According to r2SCAN+rVV10, monoclinic NaTlPb$_{2}$Cl$_{8}$ (P2/m, #10) has a density-of-states mass of conduction electrons of 3.2 m_e, a conduction band effective density of states N$_{c}$ at 300 K of 1.4e+20 cm⁻³, a gap to the next-higher conduction band of 2.42 eV, an effective hole mass of 1.1 m_e, a density-of-states mass m$_{d}$* for holes of 1.4 m_e and an effective density of states for holes at T = 300 K of 4e+19 cm⁻³.

At the r2SCAN+rVV10 level, tetragonal MgInGaSe$_{4}$ (I-4, #82) shows a density-of-states mass of conduction electrons of 0.21 m_e, a conduction band effective density of states N$_{c}$ at 300 K of 2.4e+18 cm⁻³, a gap to the next-higher conduction band of 1.17 eV, an effective hole mass of 1.6 m_e, a density-of-states mass m$_{d}$* for holes of 5.8 m_e and an effective density of states for holes at T = 300 K of 3.5e+20 cm⁻³.